DFT results

With harmonic transition-state theory on RPBE//rev-vdW-DF2, we obtain for the surface reaction SiF3N(CH3)2(a) → N(CH3)2(a) + SiF3(a) over Si-terminated PtSi(011) (axes b < a < c) (remark: the reactant is unbound in this method, so this means little) a base-10 logarithm of the forward reaction rate constant in s⁻¹ at 200 °C of 7.1, a base-10 logarithm of the forward reaction rate constant in s⁻¹ at 300 °C of 8.0 and a base-10 logarithm of the forward reaction rate constant in s⁻¹ at 400 °C of 8.6.
With ωB97M-V//r²SCAN+rVV10, we obtain for 1,3-dimethylimidazol-2-ylidene adsorbed on a-Si3N4 slab terminated by NH2 (4.3 nm⁻²) and NH (4.3 nm⁻²) (supercell area of 1.16 nm²) (remark: not checked against measurements; one patch of a glass that a learned potential made; the slab has a lower form) a molecular adsorption energy (negative if bound) of -1.01 eV.
With LAK on r²SCAN geometries, we obtain for a Ga atom (bonded to 4 O; 3.43 Å from the defect) at an O vacancy holding one H (charge +1; as H on metal; the missing O was bonded to 3 Ga; nearest metals Ga at 1.9 Å, Ga at 2.1 Å, Ga at 2.3 Å, In at 3.0 Å and Ga at 3.4 Å) in In-Ga-O in the amorphous phase (In:Ga at. ratio 1:5) (remark: such values missed their lab check; a learned potential made the glass) a ⁷¹Ga quadrupolar coupling constant C_Q of 12.5 MHz.
Calculations on the gas-phase reaction [GaEt]2 → 2 GaEt with a collision-limit estimate on CCSD(T)//PBE0-D3(BJ) (remark: not checked against measurements; at the collision or kT/h limit) yield an upper-bound log10 k(p→∞) at 200 °C, with k in s⁻¹ of 13.0, an upper-bound log10 k(p→∞) at 300 °C, with k in s⁻¹ of 13.1 and an upper-bound log10 k(p→∞) at 400 °C, with k in s⁻¹ of 13.1.
With PBEsol, we obtain for Cu_Al in cubic AlP (net charge -2 e) a nearest-neighbor Cu–P distance (4 P atoms) of 2.28 angstrom and a Cu–P bond-stretching force constant (4 nearest P neighbours) of 4.2 eV/Å².
With DD-PBE0 on HSE06 geometries, we obtain for the B_Si-H_i complex in low quartz (SiO2) (charge -1, spin 1/2, about C1 symmetry, nucleus: O with 1 B at 1.47 Å and 1 Si at 1.58 Å, 2.21 Å from the atom with the most spin) (remark: this charge is never the stable one) an isotropic part of the ¹⁷O hyperfine tensor of -21.7 MHz, a ¹⁷O anisotropic HFCC A_aniso (A∥ = A_iso + 2A_aniso) of -6.94 MHz, a ¹⁷O CQ of -6.28 MHz and a net spin within the atom's Voronoi cell of 0.035 electrons.
Calculations on an In atom (with a share of the trapped electrons; neighbours O at 2.13, 2.19, 2.20 and 2.51 Å; nearest metal Zn at 2.75 Å; 3.85 Å from the defect) at an O vacancy holding one H (charge -1; as H on metal; the missing O was bonded to 1 Ga and 2 Zn; nearest metals Ga at 1.7 Å, Zn at 1.9 Å, Zn at 2.1 Å, Ga at 3.2 Å and Ga at 3.6 Å) in InGaZnO4 in the amorphous phase with r²SCAN ΔSCF (remark: not checked against measurements; a learned potential made the glass; it may ionize in a larger cell; metals trap two of the electrons, and in HSE06 such forms are almost never as stable as charge +1; without the cell's charged background, about 0.2 eV higher per unit of positive charge) yield an In 3d binding energy relative to the average for indium in the defect-free film of -0.79 eV.
Calculations on one H substituting for O in amorphous In-Ga-Zn oxide (In:Ga:Zn = 2:1:1) with HSE06 (remark: a learned potential made the glass; not checked against measurements) yield a σ over sites of the H insertion energy per atom, from H2 gas into the vacancy, empty charge state 0, filled charge state +1, EF = CBM of 0.33 eV and a σ over sites of the H insertion energy per atom, from H2 gas into the vacancy, empty charge state +2, filled charge state +1, EF = CBM of 0.39 eV.